With r²SCAN, we obtain for monoclinic Sr$_8$Ag$_2$Zn (Cm, #8) a magnetic moment per atom of 0.03 μ_B/atom. Calculations on V3Pd7 (C2/m) with r²SCAN yield a magnetic moment per atom of 0.00 μ_B/atom. Calculations on tetragonal Mg$_3$NiAg$_2$ (P4/mmm, #123) with r²SCAN yield a magnetic moment per atom of 0.00 μ_B/atom. With r²SCAN, we obtain for hexagonal Nb$_2$Mn$_3$Si (P6$_3$/mmc, #194) a magnetic moment per atom of 0.00 μ_B/atom. With r²SCAN, we obtain for tetragonal Tl$_2$CuZnF$_6$ (I4/mmm, #139) a magnetic moment per atom of 0.00 μ_B/atom. With r²SCAN, we obtain for Ti3Pt (Pm-3n) a magnetic moment per atom of 0.12 μ_B/atom. With r²SCAN, we obtain for monoclinic RbCrP$_2$S$_7$ (C2, #5) a magnetic moment per atom of 0.00 μ_B/atom. With r2SCAN+U+rVV10, we obtain for TlMoCl6 (R-3m) a magnetic moment per atom of 0.12 μ_B/atom.